Computed values

formula, case, method, remark, ⁶⁷Zn quadrupole coupling constant (C_Q) [MHz]
"InGaZnO4 (amorphous, low density, 5.24 g/cm³)", "Zn atom (bonded to 4 O; 3.49 Å from the defect) at an O vacancy holding one H (charge -1; as H on metal; the missing O was bonded to 1 Ga and 2 Zn; nearest metals Zn at 1.3 Å, Zn at 1.6 Å, Ga at 1.7 Å, In at 3.1 Å and Zn at 3.5 Å)", HSE06 on r2SCAN geometries, "such values missed their lab check; a learned potential made the glass; metals trap two of the electrons, and in HSE06 such forms are almost never as stable as charge +1", -17.4